(100)-oriented TlHF$_2$ surface (I4/mcm), 8.8 Å film; HSE06; surface energy 0.12 J/m2
Mg6PtAg2 (P-3m1), (10-10) surface, 8.1 Å film; HSE06 (remark: doubtful: it includes the strain energy of another functional's geometry); surface energy 0.88 J/m2
(010)-oriented ordered In$_{0.75}$Ga$_{0.25}$P$_{0.25}$As$_{0.75}$ surface (Cm), 4.2 Å film; PBEsol; surface energy 0.48 J/m2
CuGePS (R3m), (11-20) surface, 3.7 Å film; r2SCAN+rVV10+SOC (remark: doubtful: it includes the strain energy of another functional's geometry); surface energy 0.67 J/m2